crystal & case & theory & remark & ¹⁷O quadrupole coupling constant (C_Q) [MHz] & asymmetry parameter of the nuclear quadrupole interaction \\
\hline
low-density amorphous InGaZnO4 (4.75 g/cm³) & O atom (bonded to 2 In and 1 Ga; 3.02 Å from the defect) at interstitial H (charge -1; as H on metal; nearest metals Zn at 1.7 Å, In at 2.1 Å, Zn at 2.9 Å, In at 2.9 Å and Ga at 3.3 Å) & r²SCAN & such values missed their lab check; a learned potential made the glass; usually not the lowest form at this charge & 5.34 & 0.21 \\